Calculated properties

At the rev-vdW-DF2 level, the inward O diffusion step at the TiSi(210) surface terminated by Si and Ti (axes b < c < a, the most weakly bound atom of an adsorbed layer of 5.1 O atoms/nm² (5 per cell), with the others left on the surface, from its most stable site on the surface to that up to 2.15 Å deep) (remark: not checked against measurements; the saddle leads to a state with a displaced host atom) shows an overall barrier (without zero-point energy) of 1.69 eV, a zero-point correction to the barrier of -0.03 eV and a rate prefactor (300 °C) of 7.4e+12 s⁻¹.

According to DD-RSH-CAM, the silver interstitial in Dy2O3 (space group Ia-3, no. 206) (remark: a lower state may be missing; the guest may have taken a host atom's site; the carriers may be the host's own; less sure for a partly filled d or f shell; the host's gap may be too wide; this method missed its lab check) has a transition level above valence band (+1/-1) of 5.41 eV and a transition level below conduction band (+1/-1) of 1.32 eV.